Simulation summary

monoclinic HfO2 (P21/c), Zr on Hf's site next to a vacancy of O, charge -1, spin 1/2, on the O site with 4 Hf at a mean 2.20 Å, about C1 symmetry, nucleus: Hf with 6 O at 2.02 to 2.28 Å, 3.28 Å from the atom with the most spin | r2SCAN on HSE06 geometries (remark: hardly checked against measurements for such a metal; the orbital term is left out, and may be large; the isotropic part lacks core polarization) | A_iso(¹⁷⁷Hf): -9.01 MHz | axial part (A∥ − A_iso)/2 of the ¹⁷⁷Hf hyperfine tensor: -2.48 MHz